Simulation summary

Task: estimate the DSH result for Al2SnSe [I-42d].
Answer: calculated direct band gap 1.647 eV

Q: What does HSE06 give for gamma′-Ni4N (remark: doubtful: the cells may be in different spin or electronic states, so their differences needn't come from the stated change)?
A: The net magnetization is 0.5 Bohr magnetons per atom.

Task: estimate the HSE06 result for Pb4CdS5 [I4].
Answer: lattice parameter along the a axis 9.263 Å, c-axis lattice parameter 5.960 Å, mass per unit volume 7.153 g cm⁻³ and average nearest-neighbor distance 2.768 Å

Q: What does HSE06 give for trigonal Hg4SiGe3Te4 [P3m1, No. 156] (-2.25% biaxial strain in the (0001) plane, other dimensions held)?
A: The N(E) within ~0.4 eV of EF is 0.186 states/eV per atom and the mean in-plane stress (negative in compression) is -1.096 GPa.

Q: What does r2SCAN give for HgZn5S3Se3 [P3m1]?
A: The hole eff. mass (directional harmonic avg.) is 0.386 m₀.

Q: What does r2SCAN give for trigonal MgYIr2Ga2 [P-3m1, No. 164]?
A: The lattice parameter along the a axis is 4.316 Å, the c-axis lattice parameter is 6.548 Å, the mass per unit volume is 10.02 g cm⁻³, the average nearest-neighbor distance is 2.646 Å, the smallest first-neighbour distance of iridium is 2.506 Å and the longest Ir–neighbour distance in the first coordination sphere is 2.752 Å.

Q: What does HSE06 give for orthorhombic K2PtSe2 [Immm, No. 71]?
A: The calculated band-gap energy is 2.0 eV.

Q: What does optB88-vdW give for hexagonal WPt5 [P-62m, No. 189]?
A: The N(E) within ~0.2 eV of EF is 1.130 states/eV per atom.

Q: What does PBEsol give for BaMgBiF [P4/nmm] (remark: doubtful)?
A: The hole eff. mass (directional harmonic avg.) is 0.325 m₀.

Q: What does HSE06+BSE give for orthorhombic KNa2MgH5 [Immm, No. 71]?
A: The exciton binding energy (lowest direct state) is 0.904 eV and the n(589 nm) with excitonic effects is 2.027.

Q: What does HSE03 give for rhombohedral Nb2Ni3Co [R-3m, No. 166]?
A: The calculated band-gap energy is 0.0 eV.

Task: estimate the optB88-vdW result for rhombohedral LaTaAs2 [R-3m, No. 166] (on the lattice of LaHfAs2).
Answer: N(E) within ~0.2 eV of EF 0.467 states/eV per atom and average vF 3.702 10⁵ m/s

Task: estimate the GFN1-xTB (tight binding) result for orthorhombic MoS3 [Imma, No. 74] (+2% biaxial strain in the (001) plane, other dimensions held).
Answer: lowest Γ-point phonon frequency excluding acoustic modes (imaginary reported as negative) -33.19 cm^-1

Task: estimate the rVV10 result for monoclinic As4Se4IBr3 [Cm, No. 8].
Answer: average volume per atom 28 Å³ per atom

Task: estimate the r2SCAN result for wurtzite-derived Zn2PN3 (-2% biaxial strain in the (010) plane).
Answer: average volume per atom 10 Å³ per atom

Task: estimate the AK13 result for PbZnS2 [Pmn21] (at 2 GPa).
Answer: calculated direct band gap 1.830 eV

Q: What does r2SCAN give for hexagonal CsBeSb [P-6m2, No. 187] (remark: doubtful)?
A: The electron effective mass m* is 0.39 m₀.

Task: estimate the r2SCAN result for trigonal AlB2P3 [P3m1, No. 156] (remark: without LO-TO splitting).
Answer: highest Γ-point phonon frequency 761 cm^-1

Q: What does DSH give for ZnGeO3 ilmenite (-1.2% biaxial strain in the (0001) plane)?
A: The calculated direct band gap is 6.141 eV.

Task: estimate the vdW-DF3-opt2 result for NbNi [P4/mmm].
Answer: N(E) within ~0.2 eV of EF 0.934 states/eV per atom and average vF 4.334 10⁵ m/s

Q: What does r2SCAN give for orthorhombic Ti4C3 [Cmmm, No. 65]?
A: The average volume per atom is 12 Å³ per atom.

Task: estimate the HSE06 result for Ti6FeRuRh4 [I4/mmm].
Answer: N(E) within ~0.4 eV of EF 0.435 states/eV per atom

Task: estimate the HSE06 result for tetragonal Nb2Ni [I4/mcm, No. 140] (+2.4% biaxial strain in the (100) plane).
Answer: N(E) within ~0.2 eV of EF 0.788 states/eV per atom, strain energy Es 13.59 meV per atom and mean in-plane stress (negative in compression) 6.010 GPa

Task: estimate the PBEsol result for orthorhombic Rb2TeS2 [Cmc2_1, No. 36] (+3% biaxial strain in the (001) plane).
Answer: calculated direct band gap 1.065 eV